When the reaction AlI3* → AlI2* + I* on Al-terminated Al3Ta(110) precovered with 8.6 CH3O per nm² (1.4 nm² cell) is calculated with harmonic transition-state theory on rev-vdW-DF2 (remark: this method missed its lab check on clean surfaces' barriers; an adsorbed state may be short-lived; the layer has a lower arrangement that the search missed; the surface itself rearranges; only an estimate, as no saddle converged; may be too fast, as any rise to the separated fragments isn't counted), the log10 of the forward rate constant in s⁻¹ (200 °C) is 3.8, the log10 of the forward rate constant in s⁻¹ (300 °C) is 5.3 and the log10 of the forward rate constant in s⁻¹ (400 °C) is 6.4.